First-principles data

Task: estimate the GGA-PBEsol result for intermetallic Mn4Pd in I4/mmm, No. 139 (remark: not the ground state).
Answer: magnetization M 0.5 Bohr magnetons per atom